{"formula": "Ca3Ga2Al9", "sg": "Immm", "xc": "r2SCAN", "CIELAB lightness L*": 85, "a* (CIELAB colour)": 0.00, "CIE 1976 b* coordinate": -3, "metric chroma C*ab": 3}
{"formula": "Y4AlGe4", "sg": "C2/m", "xc": "r2SCAN", "CIELAB lightness L*": 76, "a* (CIELAB colour)": -3, "CIE 1976 b* coordinate": 3, "metric chroma C*ab": 5}